Computed values

| Crystal | Symmetry | Case | Method | Remark | Calculated bandgap [eV] | measured |
|---|---|---|---|---|---|---|
| CsAlF4 | P4/mmm | - | HSE06@PBE | - | 9.45 | - |
| TaVPd | #99 | - | r²SCAN | - | 0.00 | - |
| HfSnPtSe6 | #146 | at a pressure of 1 GPa | LDA | - | 0.54 | - |
| Fe13Ge3 | #221 | ε_biax = +0.75% in the (001) plane | r²SCAN | - | 0.00 | - |
| TiRu2MoN4 | #164 | at a pressure of 9 GPa | BLYP | - | 0.00 | - |
| VSeTe | #164 | - | r²SCAN+D3(BJ) | - | 0.00 | - |
| TiTa2NbS8 | P2/m | - | HISS | - | 0.00 | - |
| K3Na2AuO2Te | #115 | ε_biax = -1% in the (001) plane | HSE06 | - | 2.65 | - |
| LaTaN2O | #69 | - | HSE06 | - | 1.63 | LaTaN2O (phase not stated): optical gap 2.0 eV (powder, diffuse reflectance onset) |
| AgAlTiS4 | #5 | - | PBEsol | - | 1.00 | - |
| Fe2AgIn3 | #123 | - | HSE06 | doubtful: it relaxed to a cell whose proportions differ from the given one's by over 8% | 0.00 | - |
| Rb2KNb3O9 | P3m1 | at 3 GPa | PBEsol | - | 2.13 | - |